Computed values

compound & symmetry & functional & total magnetic moment per atom [μB per atom] \\
\hline
TiSi₅N₈ & I4̄ & r2SCAN & 0.00 \\
Zn₂LiBO₄ & Pc & r2SCAN & 0.00 \\
sodium hexafluoroyttrate (Na₃YF₆) & Pna2₁ & r2SCAN & 0.00 \\
Tl₂Cu & I4/mcm & r2SCAN & 0.00 \\
Pb₂AlHf₅ & I4/mcm & r²SCAN+rVV10 & 0.00 \\
KBrO3 & R3m & r²SCAN+rVV10 & 0.00 \\
PZT 50/50 (Pb₂ZrTiO₆) & I4mm & r2SCAN & 0.00 \\
Cs[B(OH)3]Cl & P3 & r2SCAN & 0.00 \\
Pt₂PaTh & P2₁/c & PBEsol & 0.00 \\
Zr₃Po₃Cl₁₄ & P1̄ & HSE06+D3 & 0.00 \\
fluorite-type rhodium dihydride & - & PBEsol & 0.00 \\
SnTl₂ & I4/mmm & r2SCAN & 0.00 \\